| formula | case | theory | remark | quadrupole coupling C_Q of ²H [MHz] | field-gradient asymmetry η |
|---|---|---|---|---|---|
| InGaZnO4 in a low-density amorphous state at 5.53 g/cm³ | H atom (neighbours Zn at 1.64 Å (which has 1 O), Ga at 1.70 Å (3 O); nearest O at 2.54 and 2.77 Å) at an O vacancy holding one H (charge -1; as H on metal; the missing O was bonded to 1 Ga and 2 Zn; nearest metals Zn at 1.8 Å, Zn at 2.5 Å, Ga at 2.7 Å, Zn at 3.4 Å and Ga at 3.8 Å) | LAK on r²SCAN geometries | such values missed their lab check, which had only other elements; a learned potential made the glass; metals trap two of the electrons, and in HSE06 such forms are almost never as stable as charge +1 | 0.059 | 0.70 |